Calculated properties

According to r2SCAN+rVV10, the band of the symmetric Hf-N stretch of N bonded to two C and Hf (mixed with the rock of CH3 bonded to C; skeletal bend at N bonded to two C and Hf; one mode per cell) at the reacting site after the step Hf(NEtMe)4 → Hf(NEtMe)3* + NEtMe* on bare α-quartz SiO2(0001), closed by siloxane bridges (computational cell 1.4 nm² in area) (remark: such values missed their lab check in r2SCAN+rVV10; the product may have lower forms) has a harm. freq. of 572 cm⁻¹ and a harmonic frequency with H replaced by D of 497 cm⁻¹.

At the r2SCAN meta-GGA level, a Zn atom (bonded to 4 O; 3.50 Å from the defect) at interstitial H (charge -1; as H on metal; nearest metals Zn at 1.7 Å, Zn at 1.7 Å, Ga at 2.2 Å, In at 2.8 Å and In at 3.0 Å) in amorphous InGaZnO4 (remark: such values missed their lab check; a learned potential made the glass; usually not the lowest form at this charge) shows a ⁶⁷Zn C_Q of 22.4 MHz and an asymmetry parameter η of the electric field gradient tensor of 0.34.

According to r2SCAN + T-matrix and Boltzmann transport, substitutional Hf on the Si site in 4H-SiC in P63mc, No. 186 (4H, Si(k) site, neutral charge state, defect concentration 1×10²⁰ cm⁻³) (remark: this method missed its lab check) has a mean phonon-defect scattering rate τ⁻¹ at 2 THz from the mass perturbation VM alone of 3.2 ns⁻¹, a mean phonon-defect scattering rate τ⁻¹ at 3 THz from the mass perturbation VM alone of 36 ns⁻¹, a mean phonon-defect scattering rate τ⁻¹ at 4 THz from the mass perturbation VM alone of 520 ns⁻¹, a mean phonon-defect scattering rate τ⁻¹ at 6 THz from the mass perturbation VM alone of 140 ns⁻¹, a mean phonon-defect scattering rate τ⁻¹ at 8 THz from the mass perturbation VM alone of 63 ns⁻¹ and a mean phonon-defect scattering rate τ⁻¹ at 12 THz from the mass perturbation VM alone of 67 ns⁻¹.

According to GGA-PBEsol, Ni_Ru substitution at the Σ3 (112)[1-10] STGB in CsCl-type RuAl (1.15 solutes per nm² of boundary) (remark: not checked against measurements; the solute's site lies off the boundary plane) has an E_seg (best site, relative to the matching site in bulk RuAl, negative if bound) of -0.02 eV.

At the DLPNO-CCSD(T)/CBS//B3LYP-D4 plus ωB97M-V/SMD solvation level, the aqueous cleavage of the Si-N bond of Si(NH2)2F-NHSiH3 (a cluster model of silicon nitride) by HF2⁻ (2 further explicit waters, etchant at 1 mol/L, associative path) (remark: this method missed its lab check) shows a Gibbs energy of the third reaction intermediate (adduct) minus the summed Gibbs energies of the individual reactants at 25 °C of -16.2 kJ/mol, a ΔG of adduct intermediate IM4 with respect to the separate reactants at 25 °C of 12.6 kJ/mol, a free energy of the fifth transition state (hydrogen transfer) with respect to the isolated reactants at 25 °C of 23.8 kJ/mol, a Gibbs free energy of the fifth intermediate (adduct) relative to the separated reactants at 25 °C of 19.8 kJ/mol, a Gibbs free energy of TS6 (Si-N bond cleavage) relative to the separated reactants at 25 °C of 19.1 kJ/mol and a ΔG(separated reactants → product complex) at 25 °C of -47.6 kJ/mol.

According to ωB97M-V//ωB97X-D3(BJ), the gas-phase dissociation iPrOH⁺ → CH3CH(CH2)OH + H⁺ (parent molecule: isopropanol) (remark: not checked against measurements) has a 0 K dissociation energy of 7.95 eV.

According to GGA-PBEsol, the band of the O-H stretch of hydrogen-bonded OH bonded to two Hf (the lower in wavenumber of 2 such; one mode per cell) at the reacting site after the step O-H* + SiMe3(NMe2) → O-SiMe3* + HNMe2 on hydroxylated monoclinic HfO2(001), with 7.6 bridging OH per nm² (1.1 nm² cell) (remark: the product may have lower forms) has an average length of the bonds undergoing the stretching vibration of 1.014 Å.

According to transition-state theory on optB88-vdW//r2SCAN+rVV10 (no better than guessing on published processes), the initial uptake of HfCl4 after the inhibitor (dimethylamino)dimethyl(octyl)silane (100 Pa; a layer with a one-molecule gap in each cell wherever it stays) on clean W(110) vs. a-Si3N4 bearing 4.3 NH2/nm² and 4.3 NH/nm² (precursor supplied at 10 Pa) (remark: r2SCAN+rVV10 missed its lab check on sticking probabilities; first steps on ideal surfaces, not a film's selectivity; one patch of a glass that a learned potential made; the slab has a lower form; this approach missed its lab check on selectivity; uptake on Si3N4 may be too high; uptake on W(110) may be too high) has a log10[uptake rate on W(110) / uptake rate on Si3N4] at 150 °C of 0.0, a log10[uptake rate on W(110) / uptake rate on Si3N4] at 250 °C of 0.0 and a log10[uptake rate on W(110) / uptake rate on Si3N4] at 350 °C of 0.0.

At the r2SCAN meta-GGA level, an In atom (bonded to 6 O; 3.51 Å from the defect) at interstitial H (charge -1; as a hydroxyl; nearest metals Ga at 2.5 Å, In at 2.6 Å, In at 2.8 Å, In at 2.9 Å and In at 3.0 Å) in amorphous In-Ga oxide (In:Ga = 1:1) (remark: not checked against measurements; a learned potential made the glass; metals trap two of the electrons, and in HSE06 such forms are almost never as stable as charge +1; includes a lasting rearrangement of the glass; without the cell's charged background, about 0.2 eV higher per unit of positive charge; with the core hole its sign may differ) shows an In 1s BE shift (initial state only) vs. mean In BE of the defect-free film of -0.18 eV and an initial-state contribution to the In 1s binding energy shift, referenced to the same atom with no defect present of 0.01 eV.

According to TASK, a near-interface arsenic vacancy at the Al2O3/In0.5Ga0.5As(001) interface with cation termination (interface 2: lower cation-terminated In0.5Ga0.5As(001) against Al2O3, depth in In0.5Ga0.5As: 4.8 Å, nearest neighbors of site: 2 Ga + 2 In) (remark: one site in one model; the same calculation in HSE06 missed its lab check) has an ε(+1/-1) − E_VBM, In0.5Ga0.5As of 0.43 eV.

According to r2SCAN+rVV10, dicobalt hexacarbonyl tert-butylacetylene adsorbed on Ru(0001), with a quarter layer of O in hcp hollows (2×2) (associative (non-dissociative) adsorption at 0.57 nm⁻²) (remark: not checked against measurements; partly dissociated, with a bond stretched by over 18%; at best metastable, as a reacted form is lower in r2SCAN+rVV10; a bond of the surface opens) has an adsorption energy (negative if bound) of -3.83 eV.

At the HSE06 hybrid DFT level, polar orthorhombic (space group No. 29) Hf0.5Zr0.5O2 co-substituted with Y (6.25% of cation sites) and Ce (3.12% of cation sites) plus compensating O-site vacancies (1.56% of O sites) (no applied stress, one SQS realization with cell contents Zr15Hf14Y2CeO63) (remark: not checked against measurements) shows a bulk modulus (Voigt–Reuss–Hill average) of 207 GPa and a GH of 101 GPa.

At the r2SCAN+rVV10 level, one Br atom on free-standing pristine monolayer h-BN (remark: barely checked against measurements) shows an Eb (most stable site, vs. free atom, positive when bound) of 0.52 eV and an energy relative to ½ Br2 (at its deepest site) of 0.63 eV.

According to PBE0-D3(BJ), the gas-phase reaction ZnCl(OSiMe3) → ZnCl + OSiMe3 (remark: not checked against measurements) has a bond-breaking enthalpy at 298 K of 402.9 kJ/mol and an entropy change of the reaction at 298 K and 1 bar of 158 J/(mol K).

According to r2SCAN+rVV10, Ti single atom + 2 V_Se2 (adjacent columns) in free-standing 1H-MoSe2 monolayer (at the first-order saddle point of the penetration path) has an energy penalty for distorting the sheet of 1.85 eV.

According to scalar-relativistic MP2, a single gas-phase pair of neutral C and W atoms (b = 0 trajectory on the lowest electronic state found, as a function of relative translational energy) (remark: not checked against measurements) has a minimum approach distance at an energy of 300 eV of 0.638 Å, a minimum approach distance at an energy of 1000 eV of 0.4383 Å and a minimum approach distance at an energy of 3000 eV of 0.2916 Å.